First-principles data

| Compound | Case | Theory | Shortest interfacial Ti-Cu bond, adsorbate Ti to substrate Cu [Å] | Shortest interfacial Br-Cu bond, adsorbate Br to substrate Cu [Å] | Largest change in bromine-titanium bond length on adsorption [Å] |
|---|---|---|---|---|---|
| TiBr4 adsorbed on bare Cu(111) | coverage 1.14 per nm², intact | r2SCAN+rVV10 | 2.32 | 2.53 | 0.242 |